DFT results

Pt5NiZn4 in No. 123 by DFT-PBEsol -> atomic volume 13.8 Å³/atom
PtCu6In in No. 187, at 5 GPa by BEEF-vdW -> atomic volume 13.4 Å³/atom
Ba2SrMgTe4 in No. 10 by DFT (r2SCAN) -> atomic volume 37.8 Å³/atom
Ga2AlN2P in P3m1, at 10 GPa by rMS-RPBEl -> atomic volume 13.1 Å³/atom